{"formula": "rhombohedral CaTiCl6", "sg": "#148", "xc": "TPSSh", "calculated band gap [eV]": 3.06}
{"formula": "Pd5AuSn3", "sg": "P63/mcm", "case": "at 7.5 GPa", "xc": "DFT (r2SCAN)", "calculated band gap [eV]": 0.00}